At the r2SCAN+rVV10 level, P63/mmc Nb2AlC(10-10) on Cmcm NiB(010), fit 2 shows a work of separation of 2.75 J/m², a shortest distance across of 2.23 Å and a contact potential of -1.01 eV.
According to r2SCAN+rVV10 with HSE06 band edges, α-Mg3Sb2(10-11) with a bcc Na(110) overlayer (remark: this method failed a lab check: a barrier's change between two metals on one substrate) has an electron barrier of -0.0895 eV and a hole barrier of 0.607 eV.
At the r2SCAN+rVV10 level, Bi(0001) in contact with ZrSiO4(101) shows a spacing of 2.65 Å.
At the r2SCAN+rVV10 level, Pt(111) in contact with LiTaO3(10−10) shows a spacing of 1.98 Å.